Within PBEsol, rhombohedral B₂BiKO₆ (R3̄) is found to have a single-crystal elastic constant C33 of 52.19 GPa, a single-crystal elastic constant C44 of 18.94 GPa, a VRH Poisson's ratio of 0.268, a longitudinal wave velocity of the polycrystalline aggregate of 4.478 km s⁻¹, a S-wave velocity of the polycrystalline material of 2.522 km s⁻¹ and a Debye temperature from elastic constants of 350.5 K.
La2Ni2SnSiP2 (P4mm) was studied in r2SCAN, where its single-crystal elastic constant C33 equals 123.9 GPa, its single-crystal elastic constant C44 equals 24.44 GPa, its VRH Poisson's ratio equals 0.304, its longitudinal wave velocity of the polycrystalline aggregate equals 4.654 km s⁻¹, its S-wave velocity of the polycrystalline material equals 2.471 km s⁻¹ and its Debye temperature from elastic constants equals 298.5 K.
Cd3Zn2Se5 (I-4m2) was studied in PBEsol, where its single-crystal elastic constant C33 equals 74.30 GPa, its single-crystal elastic constant C44 equals 26.79 GPa, its VRH Poisson's ratio equals 0.348, its longitudinal wave velocity of the polycrystalline aggregate equals 3.854 km s⁻¹, its S-wave velocity of the polycrystalline material equals 1.862 km s⁻¹ and its Debye temperature from elastic constants equals 211.0 K.
Within PBEsol, Zr3In2Ga (P4/mmm) is found to have a single-crystal elastic constant C33 of 164.6 GPa, a single-crystal elastic constant C44 of 86.85 GPa, a VRH Poisson's ratio of 0.285, a longitudinal wave velocity of the polycrystalline aggregate of 4.800 km s⁻¹, a S-wave velocity of the polycrystalline material of 2.633 km s⁻¹ and a Debye temperature from elastic constants of 320.8 K.
Within r2SCAN, CuAu-ordered In₀.₅Ga₀.₅P (P4̄m2) is found to have a single-crystal elastic constant C33 of 118.2 GPa, a single-crystal elastic constant C44 of 56.62 GPa, a VRH Poisson's ratio of 0.262, a calculated Vickers hardness (empirical relation) of 6.586 GPa, a longitudinal wave velocity of the polycrystalline aggregate of 5.501 km s⁻¹ and a S-wave velocity of the polycrystalline material of 3.122 km s⁻¹.
hexagonal As₂SiZr₆ (P6̄2m) (constrained to the Zr₆SiSb₂ lattice) was studied in PBEsol, where its single-crystal elastic constant C33 equals 162.6 GPa, its single-crystal elastic constant C44 equals 63.62 GPa, its VRH Poisson's ratio equals 0.239, its longitudinal wave velocity of the polycrystalline aggregate equals 5.178 km s⁻¹, its S-wave velocity of the polycrystalline material equals 3.032 km s⁻¹ and its Debye temperature from elastic constants equals 362.3 K.
Within PBEsol, hexagonal Ni₂SbZr (P6₃/mmc) is found to have a single-crystal elastic constant C33 of 224.3 GPa, a single-crystal elastic constant C44 of 76.91 GPa, a VRH Poisson's ratio of 0.316, a longitudinal wave velocity of the polycrystalline aggregate of 5.383 km s⁻¹, a S-wave velocity of the polycrystalline material of 2.792 km s⁻¹ and a Debye temperature from elastic constants of 373.2 K.
Within HSE06, tetragonal Al₂Ir₂La (I4/mmm) is found to have a single-crystal elastic constant C33 of 178.7 GPa, a single-crystal elastic constant C44 of 56.03 GPa, a VRH Poisson's ratio of 0.266, a longitudinal wave velocity of the polycrystalline aggregate of 4.571 km s⁻¹, a S-wave velocity of the polycrystalline material of 2.581 km s⁻¹ and a Debye temperature from elastic constants of 320.8 K.
Within r2SCAN, Y2AsBi (P4/mmm) is found to have a single-crystal elastic constant C33 of 160.7 GPa, a single-crystal elastic constant C44 of 33.16 GPa, a VRH Poisson's ratio of 0.230, a longitudinal wave velocity of the polycrystalline aggregate of 4.341 km s⁻¹, a S-wave velocity of the polycrystalline material of 2.570 km s⁻¹ and a Debye temperature from elastic constants of 278.4 K.
CSnZr₂ MAX phase was studied in r2SCAN, where its single-crystal elastic constant C33 equals 258.0 GPa, its single-crystal elastic constant C44 equals 93.88 GPa, its VRH Poisson's ratio equals 0.233, its longitudinal wave velocity of the polycrystalline aggregate equals 5.977 km s⁻¹, its S-wave velocity of the polycrystalline material equals 3.526 km s⁻¹ and its Debye temperature from elastic constants equals 443.1 K.
Within r2SCAN+rVV10, NbW2MoTe8 (P3m1) is found to have a single-crystal elastic constant C33 of 43.89 GPa, a single-crystal elastic constant C44 of 17.61 GPa and a VRH Poisson's ratio of 0.207.
Within r2SCAN, hexagonal CoGa₃Ge₂Sc₃ (P6̄2m) is found to have a single-crystal elastic constant C33 of 207.6 GPa, a single-crystal elastic constant C44 of 95.03 GPa, a VRH Poisson's ratio of 0.211, a longitudinal wave velocity of the polycrystalline aggregate of 5.860 km s⁻¹, a S-wave velocity of the polycrystalline material of 3.546 km s⁻¹ and a Debye temperature from elastic constants of 456.9 K.